Relaxed structures from a DFT study of the reaction Ti(NMe2)4 → Ti(NMe2)3* + NMe2* (dissociative adsorption) on bare β-Si3N4(0001)

They can include metastable forms, forms that only their symmetry keeps from distorting, and reference structures, such as a clean host or a free molecule. Many lattices were held, and may come from another functional. Learned potentials proposed many of the starting structures, and made any amorphous part.

A slab (18 H, 60 N and 45 Si atoms), relaxed in r2SCAN+rVV10 with the first 60 atoms held:
123
Lattice="13.1581 0 0 -6.5791 11.3953 0 0 0 30" pbc="T T F"
H 10.907 0.976 6
H 6.859 1.361 6
H 1.971 1.461 6
H 4.328 4.775 6
H 0.28 5.159 6
H 8.55 5.26 6
H -2.251 8.573 6
H 6.859 8.958 6
H 1.971 9.058 6
H 4.546 1.866 6.36
H -0.657 2.727 6.36
H 9.269 3.005 6.359
H -2.033 5.664 6.36
H 5.922 6.525 6.36
H 2.689 6.803 6.359
H 4.546 9.463 6.36
H -0.657 10.323 6.36
H -3.89 10.602 6.359
N 8.772 0 7.197
Si 10.487 0.212 7.197
Si 7.731 1.379 7.197
Si 1.52 2.207 7.197
N -0.203 2.392 7.197
N 4.609 2.426 7.197
N 8.752 2.779 7.197
N 2.193 3.798 7.197
Si 3.908 4.011 7.197
Si 1.152 5.177 7.197
Si 8.099 6.006 7.197
N -1.97 6.225 7.197
N 6.376 6.191 7.197
N 2.173 6.577 7.197
N -4.386 7.597 7.197
Si -2.672 7.809 7.197
Si 7.731 8.975 7.197
Si 1.52 9.804 7.197
N -0.203 9.989 7.197
N 4.609 10.023 7.197
N -4.406 10.375 7.197
N 4.386 0 8.649
N 10.985 1.02 8.649
N 1.97 1.372 8.649
N 6.783 1.406 8.649
Si 5.059 1.591 8.649
Si -1.152 2.42 8.649
Si 9.251 3.586 8.649
N -2.193 3.799 8.649
N 4.406 4.818 8.649
N 0.203 5.205 8.649
N 8.549 5.171 8.649
Si -1.52 5.389 8.649
Si 5.427 6.218 8.649
Si 2.672 7.384 8.649
N 4.386 7.597 8.649
N -2.173 8.617 8.649
N 1.97 8.969 8.649
N 6.782 9.003 8.649
Si 5.059 9.188 8.649
Si -1.152 10.017 8.649
Si -3.908 11.183 8.649
N 8.772 0 10.114
Si 10.503 0.183 10.072
Si 7.748 1.407 10.072
Si 1.487 2.208 10.072
N -0.235 2.356 10.113
N 4.656 2.417 10.114
N 8.737 2.824 10.114
N 2.193 3.799 10.114
Si 3.923 3.982 10.072
Si 1.169 5.205 10.072
Si 8.066 6.006 10.072
N -1.922 6.216 10.114
N 6.344 6.154 10.114
N 2.157 6.623 10.113
N -4.386 7.597 10.115
Si -2.655 7.781 10.072
Si 7.748 9.004 10.072
Si 1.487 9.805 10.073
N -0.235 9.952 10.113
N 4.657 10.014 10.114
N -4.421 10.421 10.114
N 10.898 1.028 11.546
N 6.818 1.327 11.546
N 2.021 1.443 11.546
N 4.319 4.826 11.546
N 0.239 5.124 11.546
N 8.6 5.242 11.546
N -2.26 8.625 11.547
N 6.819 8.923 11.546
N 2.022 9.04 11.546
N 4.386 0 11.586
Si 5.085 1.576 11.636
Si -1.177 2.405 11.636
Si 9.25 3.615 11.636
N -2.193 3.798 11.585
Si -1.494 5.375 11.636
Si 5.402 6.203 11.636
Si 2.671 7.414 11.636
N 4.386 7.596 11.586
Si 5.085 9.173 11.636
Si -1.177 10.001 11.636
Si -3.908 11.213 11.636
Si 7.96 1.468 12.792
Si 1.327 2.36 12.793
Si 3.871 3.766 12.792
Si 1.382 5.267 12.791
Si 7.906 6.16 12.791
Si -2.708 7.565 12.792
Si -5.197 9.066 12.791
Si 1.328 9.956 12.793
Si 3.871 11.365 12.792
N -0.253 2.378 13.041
N 4.646 2.39 13.041
N 8.766 2.826 13.04
N -1.933 6.188 13.042
N 6.327 6.177 13.041
N 2.185 6.627 13.04
N -0.252 9.974 13.04
N 4.645 9.987 13.04
N -4.394 10.426 13.04
N 8.772 -0.001 13.257
N 2.193 3.798 13.257
N -4.386 7.597 13.258

A slab (8 C, 42 H, 64 N, 45 Si and 1 Ti atoms), relaxed in r2SCAN+rVV10 with the first 60 atoms held:
160
Lattice="13.1581 0 0 -6.5791 11.3953 0 0 0 30" pbc="T T F"
H 10.907 0.976 6
H 6.859 1.361 6
H 1.971 1.461 6
H 4.328 4.775 6
H 0.28 5.159 6
H 8.55 5.26 6
H -2.251 8.573 6
H 6.859 8.958 6
H 1.971 9.058 6
H 4.546 1.866 6.36
H -0.657 2.727 6.36
H 9.269 3.005 6.359
H -2.033 5.664 6.36
H 5.922 6.525 6.36
H 2.689 6.803 6.359
H 4.546 9.463 6.36
H -0.657 10.323 6.36
H -3.89 10.602 6.359
N 8.772 0 7.197
Si 10.487 0.212 7.197
Si 7.731 1.379 7.197
Si 1.52 2.207 7.197
N -0.203 2.392 7.197
N 4.609 2.426 7.197
N 8.752 2.779 7.197
N 2.193 3.798 7.197
Si 3.908 4.011 7.197
Si 1.152 5.177 7.197
Si 8.099 6.006 7.197
N -1.97 6.225 7.197
N 6.376 6.191 7.197
N 2.173 6.577 7.197
N -4.386 7.597 7.197
Si -2.672 7.809 7.197
Si 7.731 8.975 7.197
Si 1.52 9.804 7.197
N -0.203 9.989 7.197
N 4.609 10.023 7.197
N -4.406 10.375 7.197
N 4.386 0 8.649
N 10.985 1.02 8.649
N 1.97 1.372 8.649
N 6.783 1.406 8.649
Si 5.059 1.591 8.649
Si -1.152 2.42 8.649
Si 9.251 3.586 8.649
N -2.193 3.799 8.649
N 4.406 4.818 8.649
N 0.203 5.205 8.649
N 8.549 5.171 8.649
Si -1.52 5.389 8.649
Si 5.427 6.218 8.649
Si 2.672 7.384 8.649
N 4.386 7.597 8.649
N -2.173 8.617 8.649
N 1.97 8.969 8.649
N 6.782 9.003 8.649
Si 5.059 9.188 8.649
Si -1.152 10.017 8.649
Si -3.908 11.183 8.649
N 8.773 0 10.128
Si 10.502 0.186 10.064
Si 7.748 1.406 10.063
Si 1.492 2.208 10.063
N -0.231 2.351 10.115
N 4.658 2.424 10.113
N 8.753 2.805 10.109
N 2.193 3.796 10.1
Si 3.918 3.986 10.062
Si 1.168 5.197 10.062
Si 8.079 6.002 10.111
N -1.926 6.222 10.104
N 6.35 6.157 10.105
N 2.151 6.62 10.113
N 8.771 7.596 10.135
Si -2.662 7.795 10.11
Si 7.739 8.992 10.106
Si 1.489 9.806 10.063
N -0.226 9.972 10.108
N 4.635 10.012 10.109
N -4.422 10.414 10.104
N 10.907 1.032 11.537
N 6.811 1.33 11.533
N 2.042 1.45 11.528
N 4.296 4.841 11.525
N 0.239 5.099 11.526
N 2.022 9.031 11.532
N 4.388 0.017 11.603
Si 5.078 1.591 11.632
Si -1.163 2.408 11.635
Si 9.265 3.608 11.617
N -2.178 3.797 11.609
N 8.603 5.202 11.57
Si -1.503 5.4 11.617
Si 5.423 6.204 11.617
Si 2.665 7.399 11.631
N 4.373 7.588 11.601
N -2.239 8.655 11.568
N 6.782 8.938 11.565
Si 5.068 9.164 11.616
Si -1.178 10.018 11.613
Si -3.912 11.189 11.617
Si 7.953 1.451 12.764
Si 1.34 2.355 12.767
Si 3.875 3.785 12.771
Si 1.366 5.265 12.771
Si 1.347 9.956 12.765
Si 3.858 11.376 12.765
N 8.787 2.788 13.026
Si 7.963 5.969 12.978
N 6.338 6.075 12.985
N -1.835 6.276 12.979
Si -2.586 7.72 12.976
Si 7.774 9.095 12.96
N -0.23 10.007 13.023
N 4.602 9.983 13.031
N -4.472 10.443 12.981
N -0.241 2.347 13.053
N 4.663 2.414 13.051
N 2.157 6.634 13.052
N 8.766 7.581 13.17
N 2.193 3.801 13.252
N 2.191 11.393 13.264
H -2.69 5.203 14.406
H 5.982 7.243 14.584
H -3.239 10.298 14.625
N 8.395 5.552 14.735
N 7.169 9.006 14.732
H -1.486 10.206 14.714
N -2.437 8.326 14.752
H 6.227 10.886 14.8
H 9.533 3.785 14.89
H 5.085 8.723 14.869
H 7.21 3.843 15.05
C 9.67 4.854 15.068
H -0.378 8.097 15.142
C 5.997 8.184 15.147
C -2.411 9.773 15.111
Ti -4.407 7.664 15.21
H -5.219 10.926 15.231
H 6.351 5.368 15.287
H -1.313 6.602 15.279
C 7.019 10.355 15.335
C 7.297 4.859 15.449
C -1.326 7.669 15.485
H 9.933 5.028 16.113
H 6.025 8.029 16.234
H -2.421 9.873 16.201
H 6.73 10.251 16.385
H 7.527 4.806 16.515
H -1.447 7.858 16.557
H -4.472 9.374 16.801
N 8.839 7.266 17.073
C -4.426 8.62 17.601
H 9.08 5.305 17.789
C 8.96 6.322 18.156
H 7.822 8.752 18.203
H -3.552 8.879 18.216
H 8.068 6.35 18.801
H -3.331 6.564 18.788

A slab (8 C, 42 H, 64 N, 45 Si and 1 Ti atoms), relaxed in r2SCAN+rVV10 with the first 60 atoms held:
160
Lattice="13.1581 0 0 -6.5791 11.3953 0 0 0 30" pbc="T T F"
H 10.907 0.976 6
H 6.859 1.361 6
H 1.971 1.461 6
H 4.328 4.775 6
H 0.28 5.159 6
H 8.55 5.26 6
H -2.251 8.573 6
H 6.859 8.958 6
H 1.971 9.058 6
H 4.546 1.866 6.36
H -0.657 2.727 6.36
H 9.269 3.005 6.359
H -2.033 5.664 6.36
H 5.922 6.525 6.36
H 2.689 6.803 6.359
H 4.546 9.463 6.36
H -0.657 10.323 6.36
H -3.89 10.602 6.359
N 8.772 0 7.197
Si 10.487 0.212 7.197
Si 7.731 1.379 7.197
Si 1.52 2.207 7.197
N -0.203 2.392 7.197
N 4.609 2.426 7.197
N 8.752 2.779 7.197
N 2.193 3.798 7.197
Si 3.908 4.011 7.197
Si 1.152 5.177 7.197
Si 8.099 6.006 7.197
N -1.97 6.225 7.197
N 6.376 6.191 7.197
N 2.173 6.577 7.197
N -4.386 7.597 7.197
Si -2.672 7.809 7.197
Si 7.731 8.975 7.197
Si 1.52 9.804 7.197
N -0.203 9.989 7.197
N 4.609 10.023 7.197
N -4.406 10.375 7.197
N 4.386 0 8.649
N 10.985 1.02 8.649
N 1.97 1.372 8.649
N 6.783 1.406 8.649
Si 5.059 1.591 8.649
Si -1.152 2.42 8.649
Si 9.251 3.586 8.649
N -2.193 3.799 8.649
N 4.406 4.818 8.649
N 0.203 5.205 8.649
N 8.549 5.171 8.649
Si -1.52 5.389 8.649
Si 5.427 6.218 8.649
Si 2.672 7.384 8.649
N 4.386 7.597 8.649
N -2.173 8.617 8.649
N 1.97 8.969 8.649
N 6.782 9.003 8.649
Si 5.059 9.188 8.649
Si -1.152 10.017 8.649
Si -3.908 11.183 8.649
Si 10.485 0.199 10.058
Si 7.741 1.407 10.067
Si 1.502 2.206 10.074
N -0.217 2.359 10.109
N 4.656 2.428 10.112
N 8.762 2.789 10.087
N 2.22 3.8 10.149
Si 3.95 3.999 10.083
Si 1.167 5.192 10.069
Si 8.09 5.993 10.12
N -1.937 6.217 10.109
N 6.356 6.162 10.097
N 2.161 6.604 10.107
Si -2.661 7.796 10.129
Si 7.729 8.996 10.13
Si 1.479 9.8 10.061
N -0.23 9.972 10.091
N 4.606 10.024 10.071
N -4.426 10.413 10.128
N 2.181 11.393 10.147
N 8.76 7.596 10.16
N 10.928 1.027 11.518
N 2.015 1.421 11.55
N 6.795 1.364 11.528
N 0.233 5.109 11.529
N 1.992 9.001 11.517
N 4.391 0.012 11.558
Si 5.072 1.583 11.621
Si -1.16 2.41 11.626
Si 9.284 3.571 11.592
N -2.169 3.793 11.574
N 4.41 4.839 11.586
N 8.549 5.139 11.568
Si -1.514 5.397 11.635
Si 5.439 6.275 11.58
Si 2.651 7.391 11.623
N 4.358 7.599 11.569
N -2.219 8.63 11.594
N 6.729 9.003 11.56
Si 4.999 9.204 11.561
Si -1.18 10.006 11.589
Si -3.89 11.189 11.619
Si 10.388 0.016 12.754
Si 7.92 1.43 12.781
Si 1.326 2.346 12.788
Si 3.849 3.768 12.781
Si 1.341 5.266 12.788
Si 1.363 9.949 12.76
N 6.538 6.543 12.882
N 4.615 2.383 13.041
N 8.885 2.682 12.962
N -1.877 6.216 13.023
N 2.189 6.605 13.043
Si -2.578 7.697 13.036
Si 7.219 8.171 12.971
N 4.436 9.955 12.95
N -0.209 10.09 12.952
N -0.254 2.347 13.055
Si 8.146 5.88 13.073
N -4.303 10.463 13.097
N -4.341 7.534 13.223
N 2.177 3.798 13.256
N 2.165 11.388 13.286
H 6.413 10.93 14.321
N 8.215 4.986 14.533
H 10.309 4.761 14.647
N 6.949 8.899 14.625
Ti -4.192 9.592 14.589
H 6.12 4.868 14.676
N -2.4 8.481 14.718
H 6.955 3.307 14.84
H -1.125 10.178 14.831
H 3.162 1.138 14.875
C 6.231 10.129 15.035
C 7.014 4.382 15.075
H 5.161 9.935 15.098
H 9.379 3.352 15.17
C 9.408 4.444 15.177
H -0.35 8.645 15.257
C -1.276 9.227 15.326
H -3.615 6.855 15.406
H 7.289 6.971 15.48
H 5.608 7.537 15.55
C 6.656 7.848 15.628
H -1.89 6.686 15.74
C -2.718 7.4 15.693
C 2.883 0.876 15.899
H 6.613 10.43 16.015
N -3.965 10.853 16.002
H 2.011 1.476 16.212
H 7.003 4.487 16.169
H 9.455 4.788 16.222
H -1.517 9.389 16.381
H 3.726 1.169 16.544
H 6.827 8.254 16.63
H -2.858 7.842 16.685
H -4.371 9.359 17.435
C -4.137 10.43 17.373
H -4.963 10.97 17.867
H -3.23 10.604 17.976

A slab (8 C, 42 H, 64 N, 45 Si and 1 Ti atoms), relaxed in r2SCAN+rVV10 with the first 60 atoms held:
160
Lattice="13.1581 0 0 -6.5791 11.3953 0 0 0 30" pbc="T T F"
H 10.907 0.976 6
H 6.859 1.361 6
H 1.971 1.461 6
H 4.328 4.775 6
H 0.28 5.159 6
H 8.55 5.26 6
H -2.251 8.573 6
H 6.859 8.958 6
H 1.971 9.058 6
H 4.546 1.866 6.36
H -0.657 2.727 6.36
H 9.269 3.005 6.359
H -2.033 5.664 6.36
H 5.922 6.525 6.36
H 2.689 6.803 6.359
H 4.546 9.463 6.36
H -0.657 10.323 6.36
H -3.89 10.602 6.359
N 8.772 0 7.197
Si 10.487 0.212 7.197
Si 7.731 1.379 7.197
Si 1.52 2.207 7.197
N -0.203 2.392 7.197
N 4.609 2.426 7.197
N 8.752 2.779 7.197
N 2.193 3.798 7.197
Si 3.908 4.011 7.197
Si 1.152 5.177 7.197
Si 8.099 6.006 7.197
N -1.97 6.225 7.197
N 6.376 6.191 7.197
N 2.173 6.577 7.197
N -4.386 7.597 7.197
Si -2.672 7.809 7.197
Si 7.731 8.975 7.197
Si 1.52 9.804 7.197
N -0.203 9.989 7.197
N 4.609 10.023 7.197
N -4.406 10.375 7.197
N 4.386 0 8.649
N 10.985 1.02 8.649
N 1.97 1.372 8.649
N 6.783 1.406 8.649
Si 5.059 1.591 8.649
Si -1.152 2.42 8.649
Si 9.251 3.586 8.649
N -2.193 3.799 8.649
N 4.406 4.818 8.649
N 0.203 5.205 8.649
N 8.549 5.171 8.649
Si -1.52 5.389 8.649
Si 5.427 6.218 8.649
Si 2.672 7.384 8.649
N 4.386 7.597 8.649
N -2.173 8.617 8.649
N 1.97 8.969 8.649
N 6.782 9.003 8.649
Si 5.059 9.188 8.649
Si -1.152 10.017 8.649
Si -3.908 11.183 8.649
N 8.773 0 10.129
Si 10.502 0.186 10.063
Si 7.748 1.405 10.063
Si 1.492 2.208 10.064
N -0.231 2.351 10.115
N 4.658 2.424 10.113
N 8.753 2.805 10.109
N 2.193 3.796 10.101
Si 3.918 3.986 10.062
Si 1.168 5.197 10.063
Si 8.079 6.002 10.111
N -1.927 6.222 10.104
N 6.349 6.157 10.105
N 2.151 6.62 10.113
N -4.387 7.596 10.136
Si -2.661 7.795 10.11
Si 7.74 8.992 10.106
Si 1.489 9.805 10.063
N -0.227 9.972 10.109
N 4.635 10.012 10.109
N -4.422 10.414 10.105
N 10.906 1.033 11.536
N 6.811 1.33 11.533
N 2.043 1.449 11.529
N 4.296 4.842 11.525
N 0.239 5.099 11.526
N 2.021 9.031 11.534
N 4.388 0.016 11.603
Si 5.078 1.591 11.632
Si -1.163 2.409 11.635
Si 9.265 3.607 11.617
N -2.179 3.797 11.61
N 8.601 5.2 11.57
Si -1.503 5.4 11.618
Si 5.422 6.205 11.616
Si 2.664 7.4 11.632
N 4.372 7.589 11.6
N -2.238 8.654 11.569
N 6.782 8.939 11.565
Si 5.068 9.165 11.615
Si -1.178 10.017 11.614
Si -3.912 11.189 11.617
Si 7.952 1.45 12.765
Si 1.34 2.354 12.769
Si 3.875 3.785 12.771
Si 1.366 5.264 12.771
Si 1.345 9.955 12.767
Si 3.856 11.376 12.764
N 8.788 2.788 13.027
Si 7.962 5.971 12.975
N 6.337 6.081 12.985
N -1.838 6.274 12.981
Si -2.588 7.719 12.977
Si 7.775 9.095 12.959
N -0.232 10.006 13.026
N 4.602 9.985 13.03
N -4.471 10.442 12.983
N -0.24 2.348 13.053
N 4.664 2.415 13.05
N 2.157 6.633 13.051
N 8.766 7.581 13.168
N 2.194 3.8 13.253
N 2.191 11.392 13.264
H -2.707 5.155 14.379
H 5.942 7.268 14.57
H -3.233 10.295 14.633
N 8.391 5.552 14.733
N 7.168 9.005 14.733
H -1.483 10.193 14.745
N -2.443 8.318 14.758
H 6.257 10.902 14.792
H 9.498 3.771 14.934
H 5.08 8.766 14.884
H 7.163 3.867 15.018
C 9.66 4.843 15.066
H -0.386 8.07 15.147
C 5.981 8.201 15.145
C -2.415 9.763 15.128
Ti -4.415 7.66 15.21
H -5.197 10.913 15.249
H 6.349 5.406 15.312
H -1.334 6.585 15.281
C 7.031 10.355 15.337
C 7.284 4.868 15.445
C -1.337 7.651 15.49
H 9.95 5.053 16.098
H 6.015 8.028 16.229
H -2.439 9.857 16.218
H 6.725 10.252 16.382
H 7.528 4.78 16.505
H -1.456 7.84 16.562
H -4.491 9.368 16.824
N 8.831 7.257 17.073
C -4.435 8.606 17.615
H 9.064 5.288 17.769
C 8.961 6.303 18.146
H 7.817 8.727 18.226
H -3.557 8.863 18.225
H 8.081 6.337 18.806
H -3.316 6.531 18.764

A slab (8 C, 42 H, 64 N, 45 Si and 1 Ti atoms), relaxed in r2SCAN+rVV10 with the first 60 atoms held:
160
Lattice="13.1581 0 0 -6.5791 11.3953 0 0 0 30" pbc="T T F"
H 10.907 0.976 6
H 6.859 1.361 6
H 1.971 1.461 6
H 4.328 4.775 6
H 0.28 5.159 6
H 8.55 5.26 6
H -2.251 8.573 6
H 6.859 8.958 6
H 1.971 9.058 6
H 4.546 1.866 6.36
H -0.657 2.727 6.36
H 9.268 3.005 6.359
H -2.033 5.664 6.36
H 5.922 6.525 6.36
H 2.69 6.803 6.359
H 4.546 9.463 6.36
H -0.657 10.323 6.36
H -3.89 10.602 6.359
N 8.772 0 7.197
Si 10.487 0.212 7.197
Si 7.731 1.378 7.197
Si 1.52 2.207 7.197
N -0.203 2.392 7.197
N 4.609 2.426 7.197
N 8.752 2.779 7.197
N 2.193 3.798 7.197
Si 3.908 4.011 7.197
Si 1.152 5.177 7.197
Si 8.099 6.006 7.197
N -1.97 6.225 7.197
N 6.376 6.19 7.197
N 2.173 6.577 7.197
N -4.386 7.597 7.197
Si -2.672 7.809 7.197
Si 7.731 8.975 7.197
Si 1.52 9.804 7.197
N -0.203 9.989 7.197
N 4.609 10.023 7.197
N -4.406 10.375 7.197
N 4.386 0 8.649
N 10.985 1.02 8.649
N 1.97 1.372 8.649
N 6.782 1.406 8.649
Si 5.059 1.591 8.649
Si -1.152 2.42 8.649
Si 9.251 3.586 8.649
N -2.193 3.798 8.649
N 4.406 4.818 8.649
N 0.203 5.205 8.649
N 8.549 5.171 8.649
Si -1.52 5.39 8.649
Si 5.427 6.218 8.649
Si 2.672 7.384 8.649
N 4.386 7.597 8.649
N -2.173 8.617 8.649
N 1.97 8.969 8.649
N 6.782 9.003 8.649
Si 5.059 9.188 8.649
Si -1.152 10.017 8.649
Si -3.908 11.183 8.649
N 8.773 0 10.129
Si 10.502 0.185 10.064
Si 7.747 1.405 10.063
Si 1.493 2.211 10.062
N -0.231 2.351 10.114
N 4.658 2.425 10.113
N 8.75 2.806 10.108
N 2.194 3.799 10.1
Si 3.919 3.987 10.063
Si 1.167 5.199 10.063
Si 8.08 6.002 10.112
N -1.928 6.218 10.106
N 6.35 6.157 10.105
N 2.151 6.621 10.114
N -4.385 7.595 10.137
Si -2.659 7.793 10.107
Si 7.74 8.99 10.107
Si 1.488 9.806 10.064
N -0.226 9.977 10.109
N 4.638 10.011 10.111
N -4.425 10.415 10.104
N 10.906 1.031 11.536
N 6.808 1.329 11.533
N 2.044 1.456 11.526
N 4.299 4.842 11.528
N 0.238 5.096 11.526
N 2.016 9.032 11.537
N 4.383 0.017 11.601
Si 5.075 1.59 11.632
Si -1.163 2.406 11.635
Si 9.263 3.607 11.615
N -2.18 3.792 11.607
N 8.603 5.202 11.573
Si -1.506 5.394 11.621
Si 5.424 6.208 11.617
Si 2.663 7.401 11.633
N 4.372 7.59 11.604
N -2.229 8.653 11.559
N 6.786 8.931 11.57
Si 5.072 9.165 11.618
Si -1.179 10.021 11.614
Si -3.918 11.195 11.613
Si 7.948 1.446 12.766
Si 1.339 2.352 12.77
Si 3.872 3.784 12.771
Si 1.363 5.264 12.771
Si 1.337 9.957 12.768
Si 3.855 11.375 12.764
N 8.786 2.782 13.021
Si 7.972 5.983 12.977
N 6.347 6.093 12.982
N -1.841 6.262 12.986
Si -2.57 7.718 12.964
Si 7.786 9.093 12.963
N -0.24 10.016 13.033
N 4.607 9.988 13.031
N -4.493 10.461 12.977
N -0.242 2.345 13.054
N 4.661 2.414 13.051
N 2.153 6.633 13.052
N -4.365 7.592 13.172
N 2.191 3.8 13.254
N 2.189 11.39 13.265
H 5.908 7.298 14.516
H -3.278 10.256 14.526
H -2.654 5.32 14.641
H 9.571 3.832 14.661
N 8.388 5.571 14.742
N -2.397 8.327 14.706
N 7.187 8.985 14.746
H 6.368 10.93 14.785
H -0.315 8.182 14.94
H 5.089 8.816 14.868
H -1.562 10.249 14.912
C 9.634 4.836 15.094
C 5.967 8.212 15.118
C -2.513 9.747 15.122
H 7.213 3.881 15.187
Ti -4.374 7.645 15.223
H 6.333 5.409 15.251
H -1.182 6.68 15.271
H -5.116 10.848 15.344
C -1.216 7.759 15.395
C 7.084 10.336 15.36
C 7.28 4.932 15.487
H 9.704 4.764 16.179
H 5.97 8 16.196
H -2.713 9.788 16.203
H 6.712 10.239 16.386
H -1.254 8.035 16.451
H 7.496 4.987 16.56
N -3.875 7.278 17.022
H 7.742 8.727 17.102
H -2.244 5.998 17.323
C 8.396 8.149 17.771
C -2.976 6.563 17.895
H 7.735 7.583 18.444
H -4.201 8.886 18.365
H 9.628 5.867 18.543
H -2.438 7.262 18.553

A slab (8 C, 42 H, 64 N, 45 Si and 1 Ti atoms), relaxed in r2SCAN+rVV10 with the first 60 atoms held:
160
Lattice="13.1581 0 0 -6.5791 11.3953 0 0 0 30" pbc="T T F"
H 10.907 0.976 6
H 6.859 1.361 6
H 1.971 1.461 6
H 4.328 4.775 6
H 0.28 5.159 6
H 8.55 5.26 6
H -2.251 8.573 6
H 6.859 8.958 6
H 1.971 9.058 6
H 4.546 1.866 6.36
H -0.657 2.727 6.36
H 9.269 3.005 6.359
H -2.033 5.664 6.36
H 5.922 6.525 6.36
H 2.689 6.803 6.359
H 4.546 9.463 6.36
H -0.657 10.323 6.36
H -3.89 10.602 6.359
N 8.772 0 7.197
Si 10.487 0.212 7.197
Si 7.731 1.379 7.197
Si 1.52 2.207 7.197
N -0.203 2.392 7.197
N 4.609 2.426 7.197
N 8.752 2.779 7.197
N 2.193 3.798 7.197
Si 3.908 4.011 7.197
Si 1.152 5.177 7.197
Si 8.099 6.006 7.197
N -1.97 6.225 7.197
N 6.376 6.191 7.197
N 2.173 6.577 7.197
N -4.386 7.597 7.197
Si -2.672 7.809 7.197
Si 7.731 8.975 7.197
Si 1.52 9.804 7.197
N -0.203 9.989 7.197
N 4.609 10.023 7.197
N -4.406 10.375 7.197
N 4.386 0 8.649
N 10.985 1.02 8.649
N 1.97 1.372 8.649
N 6.783 1.406 8.649
Si 5.059 1.591 8.649
Si -1.152 2.42 8.649
Si 9.251 3.586 8.649
N -2.193 3.799 8.649
N 4.406 4.818 8.649
N 0.203 5.205 8.649
N 8.549 5.171 8.649
Si -1.52 5.389 8.649
Si 5.427 6.218 8.649
Si 2.672 7.384 8.649
N 4.386 7.597 8.649
N -2.173 8.617 8.649
N 1.97 8.969 8.649
N 6.782 9.003 8.649
Si 5.059 9.188 8.649
Si -1.152 10.017 8.649
Si -3.908 11.183 8.649
Si 1.519 2.249 10.034
Si 10.47 0.198 10.097
Si 7.733 1.392 10.073
N -0.209 2.357 10.108
N 4.647 2.421 10.11
N 8.745 2.811 10.107
N 2.212 3.83 10.104
Si 3.945 3.994 10.072
Si 1.183 5.223 10.062
Si 8.077 5.987 10.072
N -1.921 6.204 10.121
N 6.351 6.157 10.112
N 2.178 6.626 10.119
N 8.774 7.572 10.099
Si -2.663 7.778 10.061
Si 7.737 8.964 10.094
Si 1.481 9.788 10.14
N -0.243 9.967 10.106
N 4.659 10.032 10.123
N -4.451 10.403 10.099
N 2.177 11.39 10.112
N 10.844 1.06 11.548
N 6.759 1.316 11.518
N 2.132 1.502 11.452
N 4.361 4.851 11.542
N 0.239 5.079 11.534
N 8.662 5.21 11.533
N -2.285 8.658 11.506
Si 5.04 1.563 11.631
Si -1.155 2.324 11.592
Si 9.26 3.547 11.645
Si -1.49 5.36 11.636
Si 5.44 6.245 11.642
Si 2.68 7.453 11.636
N 6.83 8.852 11.562
N 1.973 9.018 11.62
Si 5.133 9.23 11.619
Si -1.176 10.032 11.622
Si -3.971 11.227 11.568
N -2.268 11.385 11.609
N -2.142 3.751 11.686
N 4.41 7.654 11.668
Si 8 6.192 12.745
Si 7.928 1.329 12.751
Si 1.482 2.312 12.758
Si 3.866 3.814 12.777
Si 1.368 5.272 12.769
Si -2.64 7.587 12.751
N -0.097 1.901 12.942
N -4.858 10.66 12.93
Si 10.441 0.208 13.02
N 4.548 2.385 13.038
N 8.713 2.72 12.995
N -1.866 6.209 13.038
N 6.419 6.179 13.011
N 2.293 6.54 13.001
Si 7.773 9.038 13.005
N -0.326 9.994 13.013
N 4.974 10.299 12.981
Si 1.285 9.726 13.124
N 2.168 3.806 13.236
N -4.298 7.634 13.189
N 2.159 11.305 13.202
Ti 6.505 11.361 13.901
H 11.142 2.984 14.064
H 2.315 1.268 14.29
H 5.269 8.052 14.348
N 11.101 0.899 14.537
N 1.57 8.887 14.597
H 3.634 9.027 14.559
N 7.023 9.204 14.614
C 11.022 2.324 14.914
H -0.464 8.548 14.913
H 0.555 7.097 15.102
H 3.034 7.465 15.112
C 6.004 8.271 15.112
C 2.852 8.548 15.144
C 1.899 1.402 15.325
C 0.5 8.189 15.27
H -4.241 9.899 15.317
H 10.042 2.534 15.352
H 6.467 7.321 15.398
N 0.713 0.615 15.538
H 1.758 2.472 15.531
H -1.348 2.532 15.646
C -5.034 9.212 15.615
C 10.614 0.111 15.696
H -4.618 8.205 15.724
H 4.473 10.508 15.707
H 2.945 11.39 15.672
H 2.758 1.041 15.916
H 5.519 8.698 15.998
H 2.939 8.882 16.192
H 0.568 8.36 16.355
H 10.892 0.632 16.612
H -5.436 9.524 16.58
C 0.406 0.545 16.947
H 6.23 11.18 17.145
H 0.033 1.506 17.334
H 1.303 0.289 17.531
